At the GGA-PBEsol level, Li3AgI4 in I-42m shows a lowest zone-center optical phonon frequency (negative if imaginary) of 34.49 cm-1, an average ε∞ of 3.728, a mean long-wavelength refractive index of 1.931 and a birefringence Δn (ne − no) of -0.003.